{"formula": "delafossite CuN₂Nb", "xc": "r2SCAN", "E_form [eV/atom]": -0.6}